First-principles data

| Crystal | Space group | Functional | Result |
|---|---|---|---|
| Au$_{2}$Se | P4/nmm | r2SCAN+rVV10 | rms thermal displacement of Au atoms parallel to c at 298 K 0.171 Å; root-mean-square displacement of gold perpendicular to the c axis at 298 K 0.122 Å; rms thermal displacement of Se atoms parallel to c at 298 K 0.132 Å; root-mean-square displacement of selenium perpendicular to the c axis at 298 K 0.128 Å |
| BeGeAsP | I2$_{1}$2$_{1}$2$_{1}$ | r2SCAN | static dielectric constant 11.5 |